Calculated properties

compound	space group	system	theory	result
CdO	Fm-3m	-2.4% uniaxial strain along [001], other dimensions held	WC	near-Fermi-level density of states (DOS, window half-width ≈ 0.2 eV) 0.178 states/eV per atom; Fermi-surface average of v$_{F}$ 2.315 10⁵ m/s
PbCd$_{2}$SSe$_{2}$	P3m1, trigonal	-	r2SCAN-L	conduction-band effective mass 0.22 mₑ
VSi$_{2}$	Fddd, orthorhombic	-	PBEsol	near-Fermi-level density of states (DOS, window half-width ≈ 0.2 eV) 0.491 states/eV per atom
BaZrAs$_{2}$	P6$_{3}$/mmc, hexagonal	-	MS-PBEl	ΔE$_{f}$ -1.2 eV atom⁻¹